cubic potassium hexabromotellurate, element: Br
functional: r2SCAN+rVV10
field gradient Vzz at Br: 35.26 10²¹ V/m²
asymmetry η of the gradient at Br: 0.00
quadrupole coupling of ⁷⁹Br: 263.2 MHz
quadrupole resonance frequency of ⁷⁹Br: 131.6 MHz